{"compound": "MgSb2Zn2", "space_group": "P-3m1, No. 164", "method": "r2SCAN", "remark": "metallic, and in good metals electrons carry most of the heat", "Pugh's ratio B/G": 2.97, "speed of sound (longitudinal) [km/s]": 3.69, "transverse elastic wave velocity v_t [km/s]": 1.78, "average acoustic velocity [km/s]": 2.00, "Debye temperature θ_D [K]": 208, "κ_min [W/mK]": 0.49}
{"compound": "C7H7MnN7O", "space_group": "Cc", "method": "r²SCAN+rVV10", "calculated energy gap [eV]": 1.12}